Computed values

AgSi [P21/m, monoclinic] / r²SCAN / density: 6.418 g/cm³ / mean distance to the nearest neighbour: 2.446 Å / lattice constant a: 4.336 Å / lattice constant b: 3.759 Å / lattice constant c: 4.585 Å / β of the conventional cell: 109.7 °
HgAl2PbBr4 [C2/m] / r²SCAN / density: 4.798 g/cm³ / mean distance to the nearest neighbour: 2.663 Å / lattice constant a: 14.15 Å / lattice constant b: 4.328 Å / lattice constant c: 9.460 Å / β of the conventional cell: 110.9 °
Ba2HgP2 [I4/mmm, tetragonal] / HSE06 / density: 5.010 g/cm³ / mean distance to the nearest neighbour: 2.687 Å / lattice constant a: 4.691 Å / lattice constant c: 16.18 Å / mean distance from the Ba site to its 5 nearest neighbours: 3.285 Å
Ta4NbBi [Amm2, orthorhombic] / r²SCAN / density: 14.99 g/cm³ / mean distance to the nearest neighbour: 2.861 Å / lattice constant a: 3.557 Å / lattice constant b: 4.640 Å / lattice constant c: 13.77 Å / mean distance from Nb to its 8 nearest neighbours: 2.893 Å
ZnBi2Te [R3m, rhombohedral] / r2SCAN+D3(BJ) / density: 7.559 g/cm³ / mean distance to the nearest neighbour: 2.767 Å / lattice constant a: 4.344 Å / lattice constant c: 24.64 Å / mean distance from the Bi site to its first shell of neighbours: 2.980 Å
MgCu2S2 [R-3m] / HSE06 / density: 4.481 g/cm³ / mean distance to the nearest neighbour: 2.426 Å / lattice constant a: 3.769 Å / lattice constant c: 19.47 Å / mean distance from the S site to its 7 nearest neighbours: 2.518 Å
MnAgAu2S4 [I-42m] / PBEsol / density: 6.996 g/cm³ / mean distance to the nearest neighbour: 2.254 Å / lattice constant a: 5.585 Å / lattice constant c: 10.43 Å / mean distance from Ag to its 4 nearest neighbours: 2.495 Å / mean distance from Au to its 4 nearest neighbours: 2.431 Å
YRu2AsSi [I4mm, tetragonal] / r²SCAN / density: 7.748 g/cm³ / mean distance to the nearest neighbour: 2.533 Å / lattice constant a: 4.160 Å / lattice constant c: 9.760 Å / mean distance from the As site to its 5 nearest neighbours: 2.448 Å
barium dicarbide [C2/c, monoclinic] / r²SCAN / density: 3.837 g/cm³ / mean distance to the nearest neighbour: 1.824 Å / lattice constant a: 7.544 Å / lattice constant b: 4.817 Å / lattice constant c: 8.078 Å / β of the conventional cell: 107.9 °; vs lab value: BaC2 (I4/mmm): density = 3.9 g/cm³ (X-ray density)
TiPtSi [P63mc] / r²SCAN / density: 9.757 g/cm³ / mean distance to the nearest neighbour: 2.515 Å / lattice constant a: 4.120 Å / lattice constant c: 6.276 Å / shortest distance from Pt to another atom: 2.461 Å
SrLaSi2 [Pmc21] / r²SCAN / density: 4.427 g/cm³ / mean distance to the nearest neighbour: 2.847 Å / lattice constant a: 4.016 Å / lattice constant b: 6.105 Å / lattice constant c: 8.650 Å / mean distance from the Sr site to its 7 nearest neighbours: 3.269 Å
Ga2Si4O11 [P-1, triclinic] / r2SCAN+D3(BJ) / density: 3.121 g/cm³ / mean distance to the nearest neighbour: 1.640 Å / lattice constant a: 5.263 Å / lattice constant b: 5.269 Å / lattice constant c: 9.478 Å / mean distance from the Ga site to its 5 nearest neighbours: 1.892 Å
SnZn3SSe3 [Pmm2, orthorhombic] / r²SCAN / density: 4.858 g/cm³ / mean distance to the nearest neighbour: 2.484 Å / lattice constant a: 3.993 Å / lattice constant b: 9.112 Å / lattice constant c: 5.485 Å / mean distance from the Sn site to its 4 nearest neighbours: 2.876 Å
ZrTi2S5Se [Cm, monoclinic] / r2SCAN+rVV10 / density: 3.723 g/cm³ / mean distance to the nearest neighbour: 2.441 Å / lattice constant a: 13.34 Å / lattice constant b: 3.525 Å / lattice constant c: 8.432 Å / β of the conventional cell: 106.4 °
GeHfO3 [P21/m, monoclinic] / r²SCAN / density: 7.351 g/cm³ / mean distance to the nearest neighbour: 2.065 Å / lattice constant a: 5.426 Å / lattice constant b: 3.332 Å / lattice constant c: 7.810 Å / β of the conventional cell: 106.8 °
SrTl [Pm-3m, cubic] / PBEsol / density: 7.447 g/cm³ / mean distance to the nearest neighbour: 3.484 Å / lattice constant a: 4.023 Å / mean distance from the Sr site to its 8 nearest neighbours: 3.484 Å; vs lab value: a = 4.032 Å (CsCl type (B2), X-ray diffraction)
PbO [Fm-3m] / PBEsol / density: 10.68 g/cm³ / mean distance to the nearest neighbour: 2.589 Å / lattice constant a: 5.178 Å / mean distance from the Pb site to its 6 nearest neighbours: 2.589 Å; vs lab value: PbO (phase not stated): density = 9.5 g/cm³ (given as relative density)
In3GaAl2P6 [Pmm2] / r²SCAN / density: 3.952 g/cm³ / mean distance to the nearest neighbour: 2.424 Å / lattice constant a: 4.009 Å / lattice constant b: 12.03 Å / lattice constant c: 5.696 Å / mean distance from the P site to its 4 nearest neighbours: 2.461 Å
Al2SeS [P2/m] / HSE06+D3 / density: 2.875 g/cm³ / mean distance to the nearest neighbour: 2.341 Å / lattice constant a: 6.316 Å / lattice constant b: 3.655 Å / lattice constant c: 8.495 Å / β of the conventional cell: 103.6 °
Pd2CdZn6 [P-62m, hexagonal] / r²SCAN / density: 8.788 g/cm³ / mean distance to the nearest neighbour: 2.628 Å / lattice constant a: 7.529 Å / lattice constant c: 2.762 Å / mean distance from the Cd site to its 11 nearest neighbours: 2.784 Å
Ba2LaBiO6 [R-3, rhombohedral] / PBEsol / density: 7.122 g/cm³ / mean distance to the nearest neighbour: 2.253 Å / lattice constant a: 6.233 Å / lattice constant c: 14.94 Å / mean distance from the La site to its 6 nearest neighbours: 2.346 Å
LaLuP2 [P4/mmm] / PBEsol / density: 6.596 g/cm³ / mean distance to the nearest neighbour: 2.863 Å / lattice constant a: 4.065 Å / lattice constant c: 5.726 Å / mean distance from the Lu site to its 6 nearest neighbours: 2.870 Å
AlGa3N3P [Cm, monoclinic] / r²SCAN / density: 4.869 g/cm³ / mean distance to the nearest neighbour: 1.995 Å / lattice constant a: 12.33 Å / lattice constant b: 3.336 Å / lattice constant c: 5.753 Å / β of the conventional cell: 117.0 °
potassium metaphosphate [R3m, rhombohedral] / r²SCAN / density: 2.377 g/cm³ / mean distance to the nearest neighbour: 1.724 Å / lattice constant a: 5.792 Å / mean distance from the P site to its 3 nearest neighbours: 1.479 Å; vs lab value: KPO3 (phase not stated): density = 2.39 g/cm³